DFT results

α-quartz SiO2 (space group P3221), interstitial Fe, charge +2, spin 2, about C1 symmetry, nucleus: O with 2 Si at 1.66 to 1.67 Å and 1 Fe at 2.25 Å, 2.25 Å from the atom with the most spin | DD-PBE0 on HSE06 geometries | isotropic ¹⁷O HFCC -7.49 MHz | A_dip(¹⁷O) (A∥ = A_iso + 2A_dip) -1.73 MHz | site spin magnetisation (Voronoi-cell integration) 0.032 electrons